At the RPBE level, osbornite (titanium nitride) (biaxially strained by +1% in the (001) plane) shows a calculated band-gap energy of 0.00 eV. In experiments on unstrained TiN (rock-salt (B1), Fm-3m), the band gap is 0 eV (a metal, no gap).
According to PBE0@PBE, Al1 Ga3 P4 (Amm2, No. 38) has a calculated band-gap energy of 2.95 eV.
According to GLLB-SC, Ge2 N8 Si3 Sn1 (Pm, No. 6) (biaxially strained by +2.4% in the (001) plane) has a calculated band-gap energy of 3.98 eV.
According to r2SCANh, Cl3 K6 N1 (Fm-3m, No. 225) has a calculated band-gap energy of 0.54 eV.